Within r²SCAN, CuAgGa₄As₂Te₄ (C222, No. 21) is found to have a volume of 26.8 Å3/atom.
Within r²SCAN+rVV10, a neutral W-on-Mo antisite defect (next to 6 Se) in WMo₃Se₇Te (Pm, No. 6) (24-atom cell) is found to have an average outward displacement of the defect's nearest neighbors of -0.001 Å and a max. displacement of host atoms of 0.008 Å.
In substituting for Tl in YPdTl (P31m) (1 in 9) was studied in GGA-PBEsol, where its substitutional energy equals -0.44 eV.
the Sc-Pd-Sn compound ScPd₆Sn₂ (P6̄2m, No. 189) was studied in SCAN+rVV10, where its density of states N(E) averaged over approximately E_F ± 0.2 eV equals 0.280 states/eV per atom.
Within MS1, the (001) surface plane of Co-Pt compound CoPt (P4/nmm, No. 129) (14.4 Å film) is found to have a density of states N(E) averaged over approximately E_F ± 0.2 eV of 0.958 states/eV per atom, a spin polarization near E_F of -59.81 % and a maximum atom-resolved spin moment of 2.086 μB.
A neutral Ti-on-Mo antisite defect in Zr-Ti-Mo-Cu compound ZrTiMoCu (F4̄3m, No. 216) (32-atom cell, from the pure elements) was studied in SevenNet-0 (machine-learned potential), where its energy of formation equals 0.48 eV.
Within r²SCAN, gold oxide (Au₃O₄) (P2₁/c, No. 14) is found to have a theoretical bandgap of 0.00 eV.
A neutral vacant La site (14-fold site) in lanthanum oxide (La₂O) (P4/mmm, No. 123) (24-atom cell, La-rich) was studied in HSE06 (remark: doubtful: it includes the strain energy of another functional's geometry), where its energy of formation equals 1.76 eV.